Relaxed structures from a DFT study of these cases, among others:
- the reaction HF(g) → HF(surface, split or whole) on hydroxylated monoclinic ZrO2(001), with 7.5 bridging OH per nm², after adsorbing 0.9 HF per nm²
- the removal of one surface atom as H2O(g) on hydroxylated monoclinic ZrO2(001), with 7.5 bridging OH per nm², after adsorbing 0.9 HF per nm²
- the reaction HF(g) → HF(surface, split or whole) on hydroxylated monoclinic ZrO2(001), with 7.5 bridging OH per nm², after adsorbing 1.9 HF per nm²
- the removal of one surface atom as H2O(g) on hydroxylated monoclinic ZrO2(001), with 7.5 bridging OH per nm², after adsorbing 1.9 HF per nm²
- the reaction HF(g) → HF(surface, split or whole) on hydroxylated monoclinic ZrO2(001), with 7.5 bridging OH per nm², after adsorbing 3.7 HF per nm²
- the removal of one surface atom as ZrF4(g) on hydroxylated monoclinic ZrO2(001), with 7.5 bridging OH per nm², after adsorbing 3.7 HF per nm²
- the removal of one surface atom as H2O(g) on hydroxylated monoclinic ZrO2(001), with 7.5 bridging OH per nm², after adsorbing 3.7 HF per nm²
- the reaction HF(g) → HF(surface, split or whole) on hydroxylated monoclinic ZrO2(001), with 7.5 bridging OH per nm², after adsorbing 5.6 HF per nm²

They can include metastable forms and reference structures, such as a clean host or a free molecule. Learned potentials proposed many of the starting structures, and made any amorphous part.

The surface at one coverage (FH17O72Zr32), relaxed in r2SCAN+rVV10 with the first 36 atoms held:
122
Lattice="10.2553 0 0 0 10.4642 0 0 0 31" pbc="T T F"
H 3.344 1.965 2.001
H 8.471 1.965 2.001
H 3.344 7.197 2
H 8.47 7.197 2.002
O 3.894 1.322 2.456
O 9.021 1.323 2.457
O 3.893 6.554 2.456
O 9.021 6.554 2.457
H 0.603 0.282 2.557
H 5.73 0.278 2.562
H 0.602 5.511 2.561
H 5.73 5.51 2.561
O 4.349 3.903 2.783
O 9.478 3.904 2.783
O 4.349 9.136 2.783
O 9.477 9.136 2.783
O 1.222 0.825 3.076
O 6.349 0.824 3.077
O 1.222 6.057 3.077
O 6.349 6.056 3.077
Zr 3.026 5.014 3.702
Zr 8.153 5.014 3.702
Zr 3.026 10.246 3.702
Zr 8.154 10.246 3.702
Zr 5.121 2.435 3.93
Zr 10.249 2.435 3.93
Zr 5.122 7.667 3.93
Zr 10.249 7.667 3.93
O 1.74 3.493 4.247
O 6.868 3.492 4.246
O 1.74 8.725 4.247
O 6.868 8.724 4.247
O 3.649 1.244 5.036
O 8.777 1.244 5.037
O 3.649 6.476 5.036
O 8.777 6.476 5.036
O 4.073 3.924 5.337
O 9.191 3.925 5.344
O 4.068 9.155 5.333
O 9.195 9.154 5.332
O 0.864 1.64 5.838
O 5.988 1.64 5.84
O 0.857 6.871 5.845
O 5.993 6.868 5.847
Zr 2.498 2.8 6.237
Zr 7.616 2.806 6.246
Zr 2.496 8.028 6.234
Zr 7.628 8.031 6.244
Zr 4.752 0.223 6.668
Zr 9.888 0.223 6.668
Zr 4.774 5.449 6.681
Zr 9.881 5.456 6.681
O 1.312 4.287 6.98
O 6.449 4.285 7.017
O 1.312 9.515 6.981
O 6.434 9.51 6.986
O 3.19 1.339 7.622
O 8.312 1.341 7.625
O 3.197 6.568 7.626
O 8.305 6.571 7.667
O 3.665 3.878 7.915
O 8.788 3.889 7.94
O 3.649 9.112 7.912
O 8.786 9.11 7.905
O 0.398 0.931 8.549
O 5.539 0.937 8.542
O 0.405 6.16 8.555
O 5.541 6.162 8.581
Zr 7.233 10.247 8.844
Zr 2.087 4.979 8.866
Zr 7.242 5 8.929
Zr 2.08 10.223 8.867
Zr 4.365 2.422 9.303
Zr 9.475 2.432 9.316
Zr 4.316 7.64 9.29
Zr 9.473 7.642 9.327
O 0.898 3.524 9.656
O 6.037 3.542 9.685
O 0.851 8.808 9.682
O 5.966 8.825 9.683
O 2.792 1.278 10.208
O 7.902 1.302 10.22
O 2.747 6.511 10.211
O 7.872 6.543 10.348
O 3.222 3.961 10.487
O 3.196 9.194 10.498
O 8.312 9.232 10.457
O 8.383 3.994 10.557
O 5.103 1.74 11.303
O 10.233 1.707 11.295
O 5.049 7.004 11.28
O 10.218 6.984 11.257
Zr 6.766 8.082 11.522
Zr 1.744 2.741 11.578
Zr 6.875 2.77 11.608
Zr 1.724 8.003 11.619
Zr 3.819 0.209 11.844
Zr 8.951 0.195 11.837
Zr 3.783 5.438 11.843
Zr 9.002 5.492 12.018
O 0.524 4.345 12.318
O 5.586 4.376 12.373
O 0.508 9.629 12.447
O 5.675 9.695 12.434
O 2.506 1.311 12.779
O 7.608 1.253 12.785
H 6.189 4.99 12.838
O 2.516 6.583 12.785
O 7.219 6.461 12.871
H 6.304 10.322 12.85
H 1.008 4.794 13.031
O 8.145 8.965 12.991
H 1.128 10.173 12.965
O 2.916 3.893 13.073
O 8.025 3.87 13.106
O 2.976 9.138 13.079
H 8.825 8.395 13.373
H 3.462 3.258 13.546
H 3.462 8.477 13.577
H 8.498 3.286 13.703
F 9.581 6.229 13.786
H 7.493 6.647 13.777

The surface at one coverage (F2H18O72Zr32), relaxed in r2SCAN+rVV10 with the first 36 atoms held:
124
Lattice="10.2553 0 0 0 10.4642 0 0 0 31" pbc="T T F"
H 3.344 1.965 2.001
H 8.471 1.965 2.001
H 3.344 7.197 2
H 8.47 7.197 2.002
O 3.894 1.322 2.456
O 9.021 1.323 2.457
O 3.893 6.554 2.456
O 9.021 6.554 2.457
H 0.603 0.282 2.557
H 5.73 0.278 2.562
H 0.602 5.511 2.561
H 5.73 5.51 2.561
O 4.349 3.903 2.783
O 9.478 3.904 2.783
O 4.349 9.136 2.783
O 9.477 9.136 2.783
O 1.222 0.825 3.076
O 6.349 0.824 3.077
O 1.222 6.057 3.077
O 6.349 6.056 3.077
Zr 3.026 5.014 3.702
Zr 8.153 5.014 3.702
Zr 3.026 10.246 3.702
Zr 8.154 10.246 3.702
Zr 5.121 2.435 3.93
Zr 10.249 2.435 3.93
Zr 5.122 7.667 3.93
Zr 10.249 7.667 3.93
O 1.74 3.493 4.247
O 6.868 3.492 4.246
O 1.74 8.725 4.247
O 6.868 8.724 4.247
O 3.649 1.244 5.036
O 8.777 1.244 5.037
O 3.649 6.476 5.036
O 8.777 6.476 5.036
O 4.072 3.925 5.334
O 9.2 3.924 5.334
O 4.071 9.156 5.327
O 9.199 9.155 5.328
O 0.852 1.654 5.854
O 5.979 1.655 5.854
O 0.853 6.886 5.858
O 5.98 6.886 5.858
Zr 2.493 2.809 6.239
Zr 7.621 2.809 6.239
Zr 2.501 8.032 6.235
Zr 7.628 8.032 6.235
Zr 4.756 0.217 6.667
Zr 9.884 0.218 6.667
Zr 4.771 5.444 6.678
Zr 9.899 5.444 6.678
O 1.338 4.31 6.976
O 6.466 4.31 6.975
O 1.326 9.538 6.958
O 6.454 9.538 6.958
O 3.182 1.343 7.633
O 8.31 1.343 7.633
O 3.18 6.561 7.653
O 8.308 6.561 7.653
O 3.673 3.879 7.914
O 8.801 3.879 7.915
O 3.652 9.101 7.895
O 8.78 9.101 7.895
O 0.383 0.896 8.567
O 5.511 0.896 8.567
O 0.392 6.119 8.58
O 5.519 6.119 8.58
Zr 2.1 10.239 8.843
Zr 7.227 10.239 8.843
Zr 2.117 5 8.903
Zr 7.244 5 8.903
Zr 4.345 2.428 9.298
Zr 9.473 2.428 9.298
Zr 4.309 7.611 9.301
Zr 9.437 7.611 9.302
O 0.962 3.449 9.599
O 6.089 3.449 9.599
O 0.868 8.778 9.621
O 5.996 8.778 9.621
O 2.799 1.277 10.244
O 7.927 1.277 10.244
O 2.731 6.51 10.302
O 7.859 6.51 10.302
O 3.27 3.981 10.502
O 8.398 3.981 10.502
O 3.207 9.216 10.457
O 8.335 9.216 10.457
O 5.031 7.012 11.232
O 10.159 7.012 11.232
O 5.101 1.739 11.312
O 10.229 1.739 11.312
Zr 1.75 2.757 11.508
Zr 6.877 2.757 11.508
Zr 1.595 8.149 11.556
Zr 6.722 8.149 11.556
Zr 3.947 0.098 11.817
Zr 9.075 0.098 11.817
Zr 3.854 5.486 11.963
Zr 8.982 5.486 11.963
O 0.555 4.394 12.134
O 5.683 4.394 12.133
O 0.526 9.651 12.308
O 5.653 9.651 12.308
H 1.08 5.016 12.68
H 6.207 5.016 12.68
O 2.111 6.48 12.824
O 7.239 6.48 12.824
O 2.408 1.168 12.865
O 7.536 1.168 12.865
H 1.732 0.472 13.012
H 6.86 0.472 13.012
O 2.971 3.755 12.966
O 8.099 3.755 12.966
O 3.04 9.003 13.035
O 8.168 9.003 13.035
H 3.699 8.392 13.388
H 8.826 8.391 13.388
F 4.438 6.085 13.782
F 9.565 6.085 13.782
H 2.258 6.633 13.764
H 7.386 6.633 13.764
H 3.057 3.484 13.881
H 8.184 3.484 13.881

The surface at one coverage (F4H20O72Zr32), relaxed in r2SCAN+rVV10 with the first 36 atoms held:
128
Lattice="10.2553 0 0 0 10.4642 0 0 0 31" pbc="T T F"
H 3.344 1.965 2.001
H 8.471 1.965 2.001
H 3.344 7.197 2
H 8.47 7.197 2.002
O 3.894 1.322 2.456
O 9.021 1.323 2.457
O 3.893 6.554 2.456
O 9.021 6.554 2.457
H 0.603 0.282 2.557
H 5.73 0.278 2.562
H 0.602 5.511 2.561
H 5.73 5.51 2.561
O 4.349 3.903 2.783
O 9.478 3.904 2.783
O 4.349 9.136 2.783
O 9.477 9.136 2.783
O 1.222 0.825 3.076
O 6.349 0.824 3.077
O 1.222 6.057 3.077
O 6.349 6.056 3.077
Zr 3.026 5.014 3.702
Zr 8.153 5.014 3.702
Zr 3.026 10.246 3.702
Zr 8.154 10.246 3.702
Zr 5.121 2.435 3.93
Zr 10.249 2.435 3.93
Zr 5.122 7.667 3.93
Zr 10.249 7.667 3.93
O 1.74 3.493 4.247
O 6.868 3.492 4.246
O 1.74 8.725 4.247
O 6.868 8.724 4.247
O 3.649 1.244 5.036
O 8.777 1.244 5.037
O 3.649 6.476 5.036
O 8.777 6.476 5.036
O 4.071 3.922 5.331
O 9.198 3.921 5.331
O 4.071 9.154 5.331
O 9.198 9.154 5.331
O 0.861 1.643 5.842
O 5.988 1.643 5.842
O 0.861 6.875 5.842
O 5.988 6.875 5.842
Zr 2.496 2.804 6.235
Zr 7.623 2.804 6.235
Zr 2.495 8.036 6.235
Zr 7.623 8.036 6.235
Zr 4.766 0.217 6.672
Zr 9.893 0.217 6.672
Zr 4.766 5.449 6.672
Zr 9.893 5.449 6.672
O 1.321 4.292 6.975
O 6.449 4.292 6.975
O 1.321 9.524 6.975
O 6.449 9.524 6.975
O 3.179 1.337 7.654
O 8.306 1.337 7.654
O 3.179 6.569 7.654
O 8.306 6.569 7.654
O 3.656 3.879 7.902
O 8.784 3.879 7.902
O 3.656 9.111 7.902
O 8.784 9.111 7.902
O 0.407 0.92 8.542
O 5.534 0.919 8.543
O 0.406 6.151 8.543
O 5.534 6.151 8.542
Zr 2.107 4.997 8.873
Zr 7.235 4.997 8.873
Zr 2.107 10.229 8.873
Zr 7.235 10.229 8.873
Zr 4.317 2.397 9.298
Zr 9.444 2.397 9.298
Zr 4.317 7.629 9.298
Zr 9.444 7.629 9.298
O 0.882 3.529 9.623
O 6.01 3.529 9.623
O 0.882 8.761 9.623
O 6.01 8.761 9.623
O 2.733 1.278 10.3
O 7.861 1.278 10.301
O 2.733 6.51 10.3
O 7.861 6.51 10.3
O 3.226 3.983 10.486
O 8.353 3.983 10.486
O 3.226 9.215 10.486
O 8.353 9.215 10.486
O 5.065 1.708 11.19
O 10.192 1.709 11.191
O 5.064 6.941 11.191
O 10.193 6.94 11.19
Zr 1.678 2.792 11.479
Zr 6.806 2.792 11.479
Zr 1.678 8.024 11.479
Zr 6.806 8.024 11.479
Zr 3.848 0.229 11.977
Zr 8.976 0.229 11.977
Zr 3.848 5.461 11.977
Zr 8.976 5.462 11.977
O 0.473 4.299 12.289
O 5.601 4.299 12.29
O 0.473 9.531 12.29
O 5.601 9.531 12.289
O 2.115 1.169 12.815
O 7.243 1.169 12.815
O 2.115 6.401 12.815
O 7.242 6.402 12.815
H 0.982 4.849 12.912
H 6.109 4.849 12.913
H 0.982 10.08 12.914
H 6.109 10.081 12.913
O 2.917 3.729 13.016
O 8.045 3.729 13.016
O 2.917 8.961 13.017
O 8.045 8.961 13.016
H 3.553 3.186 13.498
H 8.68 3.186 13.498
H 3.552 8.418 13.498
H 8.68 8.418 13.498
F 4.457 0.91 13.756
F 9.585 0.91 13.755
H 2.248 1.337 13.755
H 7.375 1.336 13.755
F 4.457 6.143 13.755
F 9.585 6.143 13.755
H 2.248 6.568 13.755
H 7.375 6.569 13.755

The surface at one coverage (F6H22O72Zr32), relaxed in r2SCAN+rVV10 with the first 36 atoms held:
132
Lattice="10.2553 0 0 0 10.4642 0 0 0 31" pbc="T T F"
H 3.344 1.965 2.001
H 8.471 1.965 2.001
H 3.344 7.197 2
H 8.47 7.197 2.002
O 3.894 1.322 2.456
O 9.021 1.323 2.457
O 3.893 6.554 2.456
O 9.021 6.554 2.457
H 0.603 0.282 2.557
H 5.73 0.278 2.562
H 0.602 5.511 2.561
H 5.73 5.51 2.561
O 4.349 3.903 2.783
O 9.478 3.904 2.783
O 4.349 9.136 2.783
O 9.477 9.136 2.783
O 1.222 0.825 3.076
O 6.349 0.824 3.077
O 1.222 6.057 3.077
O 6.349 6.056 3.077
Zr 3.026 5.014 3.702
Zr 8.153 5.014 3.702
Zr 3.026 10.246 3.702
Zr 8.154 10.246 3.702
Zr 5.121 2.435 3.93
Zr 10.249 2.435 3.93
Zr 5.122 7.667 3.93
Zr 10.249 7.667 3.93
O 1.74 3.493 4.247
O 6.868 3.492 4.246
O 1.74 8.725 4.247
O 6.868 8.724 4.247
O 3.649 1.244 5.036
O 8.777 1.244 5.037
O 3.649 6.476 5.036
O 8.777 6.476 5.036
O 4.077 3.927 5.324
O 9.205 3.927 5.325
O 4.077 9.157 5.32
O 9.205 9.157 5.321
O 0.837 1.683 5.883
O 5.965 1.683 5.883
O 0.834 6.917 5.882
O 5.962 6.917 5.882
Zr 2.5 2.81 6.236
Zr 7.627 2.81 6.236
Zr 2.503 8.037 6.233
Zr 7.63 8.037 6.234
Zr 4.767 0.204 6.669
Zr 9.895 0.204 6.669
Zr 4.765 5.441 6.672
Zr 9.893 5.441 6.672
O 1.371 4.359 6.925
O 6.498 4.359 6.925
O 1.364 9.58 6.93
O 6.492 9.58 6.93
O 3.185 6.569 7.649
O 8.313 6.569 7.649
O 3.177 1.34 7.657
O 8.305 1.34 7.657
O 3.681 3.871 7.887
O 8.809 3.871 7.887
O 3.672 9.099 7.875
O 8.8 9.099 7.875
O 0.342 0.806 8.605
O 5.47 0.805 8.605
O 0.366 6.06 8.614
O 5.494 6.06 8.614
Zr 2.11 4.98 8.866
Zr 7.237 4.98 8.866
Zr 2.117 10.242 8.858
Zr 7.245 10.242 8.858
Zr 4.341 2.406 9.278
Zr 9.469 2.406 9.278
Zr 4.343 7.649 9.27
Zr 9.471 7.649 9.27
O 1.026 3.332 9.448
O 6.154 3.332 9.448
O 0.982 8.649 9.513
O 6.109 8.649 9.513
O 2.74 1.285 10.319
O 7.867 1.285 10.319
O 2.772 6.519 10.269
O 7.9 6.519 10.269
O 3.271 9.239 10.437
O 8.399 9.239 10.437
O 3.274 4.002 10.476
O 8.402 4.002 10.476
O 5.046 1.808 11.232
O 10.173 1.808 11.232
O 5.021 7.099 11.282
O 10.149 7.099 11.282
Zr 1.718 8.019 11.449
Zr 6.845 8.019 11.449
Zr 1.681 2.796 11.501
Zr 6.809 2.796 11.501
F 0.658 4.622 11.546
F 5.785 4.622 11.545
Zr 3.901 0.209 11.9
Zr 9.029 0.209 11.9
Zr 3.861 5.487 11.892
Zr 8.989 5.487 11.892
O 0.627 9.695 12.056
O 5.754 9.695 12.056
H 1.162 10.311 12.605
H 6.289 10.311 12.605
O 2.219 1.16 12.8
O 7.346 1.16 12.8
O 3.028 3.791 12.908
O 8.155 3.791 12.908
O 2.242 6.479 12.856
O 7.369 6.479 12.856
O 3.035 8.96 12.889
O 8.163 8.96 12.888
H 1.468 6.015 13.228
H 6.596 6.015 13.228
H 2.352 1.354 13.734
H 7.48 1.354 13.734
O 0.674 3.021 13.671
O 5.802 3.021 13.671
F 4.869 5.607 13.675
F 9.997 5.607 13.675
F 4.52 0.774 13.784
F 9.648 0.773 13.784
H 0.068 2.252 13.803
H 5.196 2.252 13.803
H 0.169 3.843 13.805
H 2.731 3.83 13.822
H 5.296 3.843 13.805
H 7.858 3.83 13.822
H 3.154 8.618 13.777
H 8.281 8.618 13.777

The surface at one coverage (F8H24O72Zr32), relaxed in r2SCAN+rVV10 with the first 36 atoms held:
136
Lattice="10.2553 0 0 0 10.4642 0 0 0 31" pbc="T T F"
H 3.344 1.965 2.001
H 8.471 1.965 2.001
H 3.344 7.197 2
H 8.47 7.197 2.002
O 3.894 1.322 2.456
O 9.021 1.323 2.457
O 3.893 6.554 2.456
O 9.021 6.554 2.457
H 0.603 0.282 2.557
H 5.73 0.278 2.562
H 0.602 5.511 2.561
H 5.73 5.51 2.561
O 4.349 3.903 2.783
O 9.478 3.904 2.783
O 4.349 9.136 2.783
O 9.477 9.136 2.783
O 1.222 0.825 3.076
O 6.349 0.824 3.077
O 1.222 6.057 3.077
O 6.349 6.056 3.077
Zr 3.026 5.014 3.702
Zr 8.153 5.014 3.702
Zr 3.026 10.246 3.702
Zr 8.154 10.246 3.702
Zr 5.121 2.435 3.93
Zr 10.249 2.435 3.93
Zr 5.122 7.667 3.93
Zr 10.249 7.667 3.93
O 1.74 3.493 4.247
O 6.868 3.492 4.246
O 1.74 8.725 4.247
O 6.868 8.724 4.247
O 3.649 1.244 5.036
O 8.777 1.244 5.037
O 3.649 6.476 5.036
O 8.777 6.476 5.036
O 4.08 3.928 5.317
O 9.207 3.927 5.317
O 4.077 9.158 5.325
O 9.204 9.157 5.325
O 0.833 1.688 5.89
O 5.96 1.689 5.891
O 0.832 6.925 5.886
O 5.959 6.925 5.886
Zr 2.502 2.81 6.233
Zr 7.63 2.81 6.233
Zr 2.502 8.039 6.238
Zr 7.629 8.038 6.238
Zr 4.768 0.203 6.672
Zr 9.896 0.203 6.672
Zr 4.763 5.44 6.668
Zr 9.891 5.44 6.668
O 1.374 4.371 6.912
O 6.503 4.372 6.911
O 1.372 9.583 6.933
O 6.5 9.583 6.932
O 3.186 1.339 7.65
O 8.313 1.339 7.651
O 3.181 6.575 7.657
O 8.309 6.575 7.658
O 3.681 3.874 7.861
O 8.808 3.874 7.862
O 3.681 9.105 7.892
O 8.808 9.105 7.893
O 0.349 0.791 8.616
O 5.477 0.79 8.617
O 0.346 6.04 8.62
O 5.474 6.039 8.62
Zr 2.111 4.995 8.853
Zr 7.239 4.995 8.854
Zr 2.116 10.218 8.872
Zr 7.243 10.217 8.872
Zr 4.355 2.414 9.246
Zr 9.482 2.414 9.246
Zr 4.354 7.654 9.284
Zr 9.482 7.655 9.285
O 1.036 3.341 9.43
O 6.165 3.34 9.428
O 1.022 8.604 9.501
O 6.149 8.604 9.501
O 2.757 1.282 10.295
O 7.884 1.281 10.295
O 2.758 6.512 10.309
O 7.886 6.512 10.309
O 3.298 3.989 10.421
O 8.426 3.989 10.423
O 3.279 9.22 10.492
O 8.406 9.219 10.492
O 5.039 1.874 11.221
O 10.166 1.872 11.221
O 5.055 7.088 11.247
O 10.184 7.088 11.248
Zr 1.708 2.793 11.48
Zr 6.838 2.794 11.481
Zr 1.723 8.02 11.538
Zr 6.848 8.02 11.538
F 0.745 4.651 11.569
F 5.876 4.653 11.565
F 0.662 9.809 11.738
F 5.79 9.812 11.736
Zr 3.94 5.436 11.814
Zr 9.066 5.439 11.815
Zr 3.91 0.272 11.869
Zr 9.036 0.269 11.869
O 2.278 1.201 12.762
O 7.409 1.205 12.764
O 2.436 6.466 12.823
O 7.562 6.469 12.825
O 3.088 3.769 12.859
O 8.216 3.772 12.862
O 3.099 9.041 12.987
O 8.219 9.043 12.988
H 4.896 8.564 13.602
H 10.051 8.585 13.624
F 4.619 0.713 13.736
F 9.751 0.706 13.737
H 2.333 1.396 13.7
H 7.469 1.403 13.702
O 0.715 3.023 13.675
O 5.843 3.027 13.673
F 4.765 5.623 13.722
F 9.891 5.632 13.722
H 2.622 6.707 13.734
H 7.758 6.717 13.732
O 0.627 8.082 13.697
O 5.74 8.082 13.691
H 0.12 2.245 13.791
H 5.246 2.252 13.79
H 0.195 3.834 13.813
H 5.327 3.841 13.811
H 2.757 3.875 13.755
H 7.882 3.882 13.756
H 5.455 7.148 13.821
H 0.323 7.154 13.821
H 2.651 9.261 13.811
H 7.768 9.265 13.81

The surface at one coverage (F8H24O72Zr32), relaxed in r2SCAN+rVV10 with the first 36 atoms held:
136
Lattice="10.2553 0 0 0 10.4642 0 0 0 31" pbc="T T F"
H 3.344 1.965 2.001
H 8.471 1.965 2.001
H 3.344 7.197 2
H 8.47 7.197 2.002
O 3.894 1.322 2.456
O 9.021 1.323 2.457
O 3.893 6.554 2.456
O 9.021 6.554 2.457
H 0.603 0.282 2.557
H 5.73 0.278 2.562
H 0.602 5.511 2.561
H 5.73 5.51 2.561
O 4.349 3.903 2.783
O 9.478 3.904 2.783
O 4.349 9.136 2.783
O 9.477 9.136 2.783
O 1.222 0.825 3.076
O 6.349 0.824 3.077
O 1.222 6.057 3.077
O 6.349 6.056 3.077
Zr 3.026 5.014 3.702
Zr 8.153 5.014 3.702
Zr 3.026 10.246 3.702
Zr 8.154 10.246 3.702
Zr 5.121 2.435 3.93
Zr 10.249 2.435 3.93
Zr 5.122 7.667 3.93
Zr 10.249 7.667 3.93
O 1.74 3.493 4.247
O 6.868 3.492 4.246
O 1.74 8.725 4.247
O 6.868 8.724 4.247
O 3.649 1.244 5.036
O 8.777 1.244 5.037
O 3.649 6.476 5.036
O 8.777 6.476 5.036
O 4.077 3.928 5.324
O 9.204 3.927 5.324
O 4.081 9.158 5.316
O 9.208 9.158 5.316
O 0.83 1.697 5.888
O 5.957 1.697 5.888
O 0.83 6.923 5.898
O 5.957 6.923 5.898
Zr 2.501 2.81 6.238
Zr 7.629 2.81 6.238
Zr 2.503 8.04 6.234
Zr 7.631 8.04 6.234
Zr 4.767 0.206 6.663
Zr 9.895 0.206 6.663
Zr 4.765 5.433 6.675
Zr 9.892 5.433 6.676
O 1.369 4.354 6.939
O 6.496 4.354 6.938
O 1.383 9.609 6.906
O 6.511 9.609 6.905
O 3.186 1.342 7.65
O 8.314 1.342 7.65
O 3.183 6.571 7.656
O 8.311 6.571 7.656
O 3.677 3.871 7.883
O 8.804 3.871 7.883
O 3.687 9.106 7.861
O 8.814 9.106 7.861
O 0.348 0.797 8.619
O 5.476 0.796 8.62
O 0.34 6.012 8.633
O 5.467 6.012 8.633
Zr 2.117 10.232 8.849
Zr 7.245 10.232 8.849
Zr 2.109 4.984 8.884
Zr 7.237 4.984 8.884
Zr 4.36 7.651 9.245
Zr 9.488 7.651 9.245
Zr 4.356 2.421 9.269
Zr 9.484 2.421 9.269
O 1.057 8.559 9.416
O 6.184 8.559 9.416
O 1.036 3.347 9.493
O 6.164 3.346 9.493
O 2.78 1.28 10.291
O 7.907 1.28 10.291
O 2.765 6.518 10.304
O 7.892 6.518 10.304
O 3.31 9.229 10.425
O 8.438 9.229 10.425
O 3.308 3.985 10.463
O 8.436 3.985 10.463
O 5.034 7.144 11.232
O 10.161 7.144 11.233
O 5.051 1.864 11.251
O 10.179 1.864 11.251
Zr 1.719 2.79 11.523
Zr 6.847 2.79 11.523
Zr 1.712 8.043 11.471
Zr 6.84 8.043 11.471
F 0.755 9.911 11.509
F 5.882 9.911 11.508
Zr 3.948 0.213 11.814
Zr 9.076 0.213 11.814
O 0.747 4.642 11.751
O 5.875 4.642 11.751
Zr 3.945 5.478 11.837
Zr 9.073 5.478 11.837
H 1.23 5.228 12.385
H 6.357 5.228 12.385
F 2.438 1.224 12.797
F 7.565 1.224 12.797
O 2.272 6.422 12.785
O 7.4 6.422 12.785
O 3.146 3.762 12.933
O 8.273 3.762 12.933
O 3.049 9.043 12.861
O 8.177 9.043 12.861
H 4.93 3.211 13.54
H 10.058 3.211 13.54
O 0.707 8.283 13.649
O 5.834 8.283 13.649
F 4.806 0.351 13.682
F 9.934 0.351 13.682
O 0.682 2.811 13.675
O 5.81 2.811 13.675
F 4.626 5.959 13.716
F 9.753 5.959 13.716
H 2.361 6.632 13.72
H 7.488 6.631 13.72
H 2.787 3.813 13.826
H 7.915 3.813 13.826
H 0.092 7.526 13.773
H 5.219 7.526 13.773
H 0.222 9.117 13.801
H 5.35 9.117 13.8
H 2.731 9.17 13.759
H 7.858 9.169 13.759
H 0.476 1.873 13.875
H 5.604 1.873 13.875
